compound, space group, case, theory, remark, result
"F-adsorbed Ir(111) (θ = 23.6 F/nm², initially adsorbate-free surface)", -, cell area 0.76 nm², r2SCAN+rVV10, "a rebuilt layer, which a real surface needn't reach; from a provisional projection", "back-bond strength as mean ICOHP before modification, Ir–Ir bonds that stay intact at surface Ir bonding to 1 added F -1.53 eV; avg. ICOHP (Ir–Ir back bonds, intact), after modification, surface Ir bound to 1 added F -1.54 eV"
(010) 180° DW in polar Pca21-phase Hf₀.₈₈₉La₀.₀₅₆Ta₀.₀₅₆O₂, -, "tetragonal order parameter not reversed, polar layers in phase, one randomly generated arrangement with 216 sites", HSE06 on r2SCAN+rVV10 geometries, not checked against measurements, "mean barrier for the wall to move one step, held flat (with oxygen staying in its cation tetrahedron) 79 mJ/m²"
"substrate-free TiO₂ film (tetragonal rutile, P42/mnm) with (100) orientation and 6 layers of cations", -, "after in-plane lattice relaxation, areas referred to the as-cut slab, bare surfaces", LDA on r2SCAN+rVV10 geometries, not checked against measurements; these methods wrongly put other TiO2 phases below rutile, ΔE vs. bulk rutile (P42/mnm) 293.9 meV per cation
alpha-quartz SiO2, P3221, "Ga on Si's site next to N on O's site, charge +1, spin 1/2, about C1 symmetry, nucleus: O with 2 Si at 1.58 to 1.61 Å, 3.55 Å from the atom with the most spin", DD-PBE0 on HSE06 geometries, -, ¹⁷O hyperfine coupling (Axx + Ayy + Azz)/3 -1.48 MHz; b(¹⁷O) in A∥ = a + 2b -1.49 MHz; oxygen-17 quadrupole coupling constant (QCC) -5.37 MHz; integrated spin magnetization in the atom's Voronoi volume 0.006 electrons
bare Mo(110), -, "reaction MoO2Cl2 → MoO2Cl* + Cl* at a full inhibitor layer of benzenethiol (bound by PhSH → C6H5* + S* + ½ H2; 2.0 per nm²), 1.54 nm² cell, gas at 10 Pa", transition-state theory on rev-vdW-DF2//r2SCAN+rVV10, not checked against measurements; an upper limit; with estimated vibrations, log10 of the reactive sticking probability at 400 °C 0.0
gas-phase ion-pair formation e⁻ + EtCOMe → CH3CH2C(O)CH2⁺ (rearranged) + H⁻ + e⁻, -, parent molecule: 2-butanone, r2SCAN-D4//ωB97X-D3(BJ), not checked against measurements, thermochemical threshold at 0 K 10.02 eV
zinc-blende AlP, F-43m, "H on P's site, charge +2, H relaxed off the site, no free-carrier scattering, 1e20 defects/cm³", HSE06 (partly with r2SCAN force constants) + T-matrix and Boltzmann transport, the same calculation in r2SCAN missed its lab check on dopants that give free carriers, ⟨τph-def⁻¹⟩ at 1 THz (mass difference only) 0.039 ns⁻¹; ⟨τph-def⁻¹⟩ at 1.5 THz (mass difference only) 0.20 ns⁻¹; ⟨τph-def⁻¹⟩ at 2 THz (mass difference only) 0.65 ns⁻¹; ⟨τph-def⁻¹⟩ at 3 THz (mass difference only) 3.7 ns⁻¹; ⟨τph-def⁻¹⟩ at 4 THz (mass difference only) 15 ns⁻¹; ⟨τph-def⁻¹⟩ at 6 THz (mass difference only) 59 ns⁻¹
gas-phase dissociation Ta(NMe2)⁺ → Ta + NMe2⁺, -, -, ωB97M-V//ωB97X-D3(BJ), "not checked against measurements; a ground state's spin is unsure; an atom's spin-orbit lowering may be too small; the ion is taken intact, though it has a lower isomer", fragmentation energy at 0 K 5.57 eV
N + Ta system (two neutral atoms in free space), -, "lowest state found, a positive value means Ta is the positive end of the dipole", scalar-relativistic r2SCAN, -, electric dipole moment μ(r = 0.2 Å) 1.27 D; electric dipole moment μ(r = 0.25 Å) 1.42 D; electric dipole moment μ(r = 0.3 Å) 1.32 D; electric dipole moment μ(r = 0.35 Å) 0.63 D; electric dipole moment μ(r = 0.4 Å) -0.10 D; electric dipole moment μ(r = 0.45 Å) -0.32 D
amorphous In-Ga oxide (In:Ga = 1:2), -, "O atom (bonded to 2 In and 2 Ga; 3.03 Å from the defect) at an O vacancy (charge 0; the missing O was bonded to 2 In and 2 Ga; nearest metals Ga at 1.8 Å, In at 1.8 Å, Ga at 2.2 Å, In at 2.8 Å and Ga at 3.5 Å)", r2SCAN meta-GGA, not checked against measurements; a learned potential made the glass; includes a lasting rearrangement of the glass; with the core hole its sign may differ, initial-state oxygen 1s core-electron binding energy minus its mean value in the film without defects -0.18 eV; change in the atom's initial-state O 1s binding energy on introducing the defect -0.35 eV
the reaction CHCHO* → C2H2* + O* on Ru(10-11), -, -, rev-vdW-DF2, -, "C-O bond length in the transition state (breaking bond) 1.79 angstrom; imaginary frequency of the transition state (magnitude, rigid slab) 453 1/cm; transition-state net Bader charge of the adsorbate -1.05 e; zero-point vibrational energy correction to the forward reaction barrier -0.08 eV"
Ta2B, I4/mcm, -, optB88-vdW//rev-vdW-DF2, not checked against measurements; has imaginary modes, harmonic formation free energy at 200 °C -0.491 eV per atom; harmonic formation free energy at 300 °C -0.489 eV per atom; harmonic formation free energy at 400 °C -0.487 eV per atom
organosilicate glass (SiCOH) with CH3/Si = 1 (Si₂₂C₂₂O₃₃H₆₆ model), -, "one CO molecule, most favorable site in one cell, center to nearest glass atom 1 Å before insertion, shortest contact after insertion 2.65 Å for O–H, no thermal motion", r2SCAN+rVV10, the glass is a bond-switching model, QTAIM charge of the molecule -0.01 e; molecular bond length d 1.137 angstrom; Δr_max of the host atoms 3.31 angstrom; E_strain (glass) 0.05 eV
In₂O₃ with an amorphous structure, -, "In atom (bonded to 6 O; 3.74 Å from the defect) at an O vacancy holding one H (charge +1; as H on metal; the missing O was bonded to 3 In; nearest metals In at 1.9 Å, In at 2.0 Å, In at 2.9 Å, In at 3.6 Å and In at 3.7 Å)", r2SCAN meta-GGA, "not checked against measurements; a learned potential made the glass; without the cell's charged background, about 0.2 eV higher per unit of positive charge; with the core hole its sign may differ", initial-state indium 1s core-electron binding energy minus its mean value in the film without defects 0.10 eV; change in the atom's initial-state In 1s binding energy on introducing the defect 0.05 eV
bare Si(001) slab with the (2×1) reconstruction, -, "band of the Si-O stretch of OH bonded to Si (mixed with the motion of the slab's own bonds; bend of OH bonded to Si; the higher in wavenumber of 2 such; one mode per cell) at the reacting site after the step H2O(g) → OH* + H* (at the two atoms of one dimer (bare Si and bare Si)), simulation cell of 2.4 nm²", rev-vdW-DF2, the product may have lower forms, mean bond distance of the stretching bonds 1.675 angstrom
gas-phase dissociative ionization e⁻ + MoCpF2 → MoCpF⁺ + F + 2 e⁻, -, -, ωB97M-V//ωB97X-D3(BJ), not checked against measurements; a ground state's spin is unsure, thermochemical threshold at 0 K 11.50 eV
"InGaZnO₄ (amorphous, low density, 5.24 g/cm³)", -, "In atom (bonded to 5 O; 3.58 Å from the defect) at interstitial H (charge +1; as a hydroxyl; nearest metals Zn at 2.4 Å, Zn at 2.5 Å, In at 2.7 Å, Ga at 3.5 Å and In at 3.6 Å)", r2SCAN meta-GGA, "such values missed their lab check, which had only other elements; a learned potential made the glass", nuclear quadrupole interaction constant C_Q(¹¹⁵In) 325 MHz; electric-field-gradient (EFG) asymmetry η 0.69
wurtzite AlN with Ga on 8.33% of the cation sites, -, "stress-free, one quasi-random Al44Ga4N48 cell, lowest unconstrained path found for polarization reversal in 48 formula units", DFT-LDA, not checked against measurements, polarization reversal barrier 95.9 meV per formula unit
gaseous InH3(C2H4)⁻, -, "doublet, anion of: (ethylene)trihydridoindium", ωB97X-D3(BJ), -, smallest H–In–H valence angle 111 °; largest hydrogen–indium–hydrogen bond angle 112 °
amorphous HfO2 with 6.7 OH per nm², -, "reaction Hf(NMe2)4 → HfC8H24N4(H)* (in which the surface's O-H bond parts, with what it took from the surface in brackets; Hf(NMe2)4 = tetrakis(dimethylamido)hafnium) at a full inhibitor layer of pyrrole (bound by pyrrole + OH* → C4H4N* + H2O; 3.3 per nm²), less one molecule per cell,, 1.19 nm² cell", rev-vdW-DF2//r2SCAN+rVV10, "not checked against measurements; a product has no bond to the surface, and might desorb; one patch of a glass that a learned potential made", "final-state energy with products adsorbed, relative to reactants at infinite separation -1.66 eV"
(001) silicon with a Si₄O₅N₂ overlayer, -, "Si dangling bond (backed by three Si, a model of the Pb1 centre) near the interface, 1.0 Å into the Si from interface 2, total charge 0, reaction: Si-H + H′2 → Si-H′ + HH′", r2SCAN+rVV10, one path at one site in one model; an end point may not be fully relaxed; the same calculation in HSE06 missed its lab check, "initial state (IS) energy with the noninteracting neutral passivated defect and H₂ gas molecule as the reference 0.33 eV; ΔETS relative to a lone neutral passivated DB and H₂ gas 3.53 eV; energy of the reaction end point, taking the isolated charge-neutral passivated site plus H₂(g) as zero 0.33 eV"
Co_4 cluster on the clean RuO₂(110) surface, -, minimum-energy surface-parallel geometry, GGA-PBEsol, the slab's magnetism may be an artefact, "minimum Co-Co interatomic distance in the cluster 2.18 angstrom; closest contact with a surface O atom 1.85 angstrom; Bader net charge on the supported cluster (positive = electron-deficient) 1.92 e; cluster net spin magnetic moment from Hirshfeld analysis 7.8 Bohr magnetons; cluster–support adhesion energy, E_adh (gas-phase cluster fixed in the adsorbed geometry as reference, positive for binding) 9.30 eV"
Al(CH3)2Cl adsorbed on Al-terminated θ-CuAl2(001) precovered with 10.9 N per nm², -, 1.46 nm² cell, optB88-vdW//rev-vdW-DF2, the same calculation in rev-vdW-DF2 missed its lab check on clean surfaces; the surface itself rearranges; may include a further rebuilding of the surface; it binds differently on the clean surface, adsorption energy penalty vs. the clean surface (positive = weaker binding) -0.94 eV
bcc tantalum metal, -, "orientation-averaged, single crystal, diffuse surface scattering (p = 0)", r2SCAN + SOC + a Boltzmann size-effect model, -, resistivity at 295 K for a film thickness of 5 nm 18.7 μΩ-cm; resistivity at 295 K for a film thickness of 10 nm 16.5 μΩ-cm; resistivity at 295 K for a film thickness of 20 nm 15.4 μΩ-cm; resistivity at 295 K for a film thickness of 50 nm 14.8 μΩ-cm